Simulation summary

cubic Sn$_{2}$Ru (Fm$\bar{3}$m) / PET-MAD-S 1.6 (machine-learned potential) / Hill-averaged shear modulus G$_{H}$ 19.96 GPa / Young's modulus (Voigt–Reuss–Hill average) 56.35 GPa / C$_{11}$ 139.6 GPa / C$_{12}$ 89.55 GPa / C$_{44}$ 17.15 GPa / Hill-averaged Poisson ratio 0.412
dry ice (CO$_{2}$) / rev-vdW-DF2 / Hill-averaged shear modulus G$_{H}$ 4.67 GPa / Young's modulus (Voigt–Reuss–Hill average) 12.09 GPa / C$_{11}$ 14.26 GPa / C$_{12}$ 7.55 GPa / C$_{44}$ 5.83 GPa; vs measured: Young's modulus 13.12 GPa (solid, 80 K)
triclinic ordered CoAl$_{0.5}$In$_{0.5}$O$_{4}$ (P$\bar{1}$) / PET-OMat-S (machine-learned potential) / Hill-averaged shear modulus G$_{H}$ 76.20 GPa / Young's modulus (Voigt–Reuss–Hill average) 198.1 GPa / Hill-averaged Poisson ratio 0.300 / longitudinal wave speed c$_{L}$ in a polycrystal 7.090 km/s / transverse elastic wave velocity in the polycrystal 3.791 km/s / elastic-constant Debye temperature T$_{D}$ 582.9 K
half-Heusler SnNiZr / PBEsol / Hill-averaged shear modulus G$_{H}$ 79.58 GPa / Young's modulus (Voigt–Reuss–Hill average) 199.4 GPa / C$_{11}$ 257.7 GPa / C$_{12}$ 72.95 GPa / C$_{44}$ 72.02 GPa; vs measured: shear modulus 85 GPa (half-Heusler, isotropic polycrystal, printed as c44, RUS), Young's modulus 187.7 GPa (half-Heusler, polycrystal, RUS)
rhombohedral HfSc$_{2}$MgO$_{6}$ (R3) / r2SCAN / Hill-averaged shear modulus G$_{H}$ 86.14 GPa / Young's modulus (Voigt–Reuss–Hill average) 222.3 GPa / C$_{11}$ 317.7 GPa / C$_{12}$ 147.0 GPa / C$_{13}$ 105.0 GPa
orthorhombic TaSn$_{2}$MnO$_{8}$ (Immm) / MACE-MPA-0 (machine-learned potential) / Hill-averaged shear modulus G$_{H}$ 79.14 GPa / Young's modulus (Voigt–Reuss–Hill average) 205.7 GPa / maximum phonon frequency at Γ (simulation cell) 755.4 cm⁻¹ / energy difference ΔE with respect to the Cmmm ordered configuration -3.504 meV atom⁻¹ / Hill-averaged Poisson ratio 0.299 / longitudinal wave speed c$_{L}$ in a polycrystal 6.365 km/s
hexagonal Fe$_{3}$Mn (P6$_{3}$/mmc) / MEAM (force field) / Hill-averaged shear modulus G$_{H}$ 44.55 GPa / Young's modulus (Voigt–Reuss–Hill average) 122.3 GPa / C$_{11}$ 227.0 GPa / C$_{12}$ 144.4 GPa / C$_{13}$ 114.7 GPa / C$_{33}$ 239.0 GPa
monoclinic TaCl$_{3}$Br (C2/m) / r2SCAN+D3(BJ) / Hill-averaged shear modulus G$_{H}$ 9.15 GPa / Young's modulus (Voigt–Reuss–Hill average) 23.37 GPa / Hill-averaged Poisson ratio 0.277
tetragonal AlZn$_{7}$Ca$_{2}$ (P$\bar{4}$m2) / SevenNet-0 (machine-learned potential) / Hill-averaged shear modulus G$_{H}$ 13.12 GPa / Young's modulus (Voigt–Reuss–Hill average) 36.40 GPa / C$_{11}$ 62.28 GPa / C$_{12}$ 43.48 GPa / C$_{13}$ 51.36 GPa / C$_{33}$ 81.23 GPa
MnFe6Co (Pmm2) / PET-OMat-S (machine-learned potential) / Hill-averaged shear modulus G$_{H}$ 85.83 GPa / Young's modulus (Voigt–Reuss–Hill average) 215.1 GPa / Hill-averaged Poisson ratio 0.253 / longitudinal wave speed c$_{L}$ in a polycrystal 5.629 km/s / transverse elastic wave velocity in the polycrystal 3.238 km/s / elastic-constant Debye temperature T$_{D}$ 475.9 K
trigonal Er$_{2}$CF$_{2}$ (P$\bar{3}$m1) / SevenNet-0 (machine-learned potential) (remark: doubtful: it relaxed to a cell whose proportions differ from the given one's by over 8%) / Hill-averaged shear modulus G$_{H}$ 43.74 GPa / Young's modulus (Voigt–Reuss–Hill average) 111.8 GPa / C$_{11}$ 207.1 GPa / C$_{12}$ 103.3 GPa / C$_{13}$ 57.45 GPa / C$_{33}$ 67.17 GPa
monoclinic Fe$_{6}$Mn (C2/m) / MEAM (force field) (remark: not the ground state) / Hill-averaged shear modulus G$_{H}$ 42.86 GPa / Young's modulus (Voigt–Reuss–Hill average) 118.3 GPa / Hill-averaged Poisson ratio 0.381 / longitudinal wave speed c$_{L}$ in a polycrystal 5.337 km/s / transverse elastic wave velocity in the polycrystal 2.344 km/s / elastic-constant Debye temperature T$_{D}$ 345.5 K